Simulation summary

PBE0-D3(BJ)//ωB97X-D3(BJ) predicts that the gas-phase bond fission of TiFCl yielding TiCl + F (remark: not checked against measurements) has a ΔE_diss(0 K) of 6.24 eV.
PBEsol on rescaled r2SCAN geometries gives an isolated 0.54 nm thick (010) slab of titanium monosilicide (TiSi) (space group #62) (3-atomic-layer-thick film) (remark: this method missed its lab check on elements' work functions) a work function Φ of 4.14 eV.